HSE06+D3 predicts that ZrOSe (P-3m1) has a mean atomic volume of 17.9 Å³ per atom.
PBE predicts that NaInPo2 (I-42d) has a total magnetic moment per atom of 0.00 μB per atom.
Experiment gives BaLaMn2O6 (P4/mmm) a saturation moment per atom of 0.6 μB (A-site ordered perovskite, tetragonal, in 5 T field, magnetization). r2SCAN predicts that BaLaMn2O6 (P4/mmm) has a max. atomic moment of 2.99 Bohr magnetons, a net magnetization of 0.69 T, an abs(P(EF)) of 100 % and an E(lowest non-FM order) − E(FM) of 22 meV per magnetic atom.
r2SCAN predicts that elpasolite Rb2KScF6 (Fm-3m) has a r2SCAN-calculated ε_inf of 2.03.
r²SCAN+rVV10 predicts that RbGaTe2 (C2/c) has a mean atomic volume of 37.4 Å³ per atom.
r²SCAN+rVV10 predicts that Rb2SiBr6 (Fm-3m) has a ΔHf of -1.35 eV atom⁻¹.
r2SCAN predicts that AcMgAgP2 (P3m1) has a ΔHf of -1.01 eV atom⁻¹.
DD-r²SCANH with spin-orbit coupling gives SrCaPb2O6 (Pmn21) a computed VBM–CBM gap of 1.97 eV.
r2SCAN predicts that TmPd6Sb (Fm-3m) has a ΔHf of -0.66 eV atom⁻¹.
r2SCAN predicts that Cs2ZnSn (Pmma) has a mean atomic volume of 54.2 Å³ per atom.
r²SCAN+rVV10 gives AgBiSn2Se4 (R-3m) a ΔHf of -0.37 eV atom⁻¹.
r²SCAN+U gives FeVF6 (Imma) a density of 2.63 g/cm³ and a decomposition energy ΔEd (compound minus competing phases) of 26 meV per atom.
r²SCAN+U gives Sr3MgCoO6 (Cmcm) a max. atomic moment of 2.18 Bohr magnetons, a net magnetization of 0.00 T and an E(lowest non-FM order) − E(FM) of -6 meV per magnetic atom.
r2SCAN gives CuScSe2 (P3m1) a ΔHf of -1.28 eV atom⁻¹.
r2SCAN gives CsCr3OS4 (C2/m) a ΔHf of -1.35 eV atom⁻¹.
HSEsol predicts that Ba3Si2O4Te3 (R3m) has a computed VBM–CBM gap of 2.80 eV.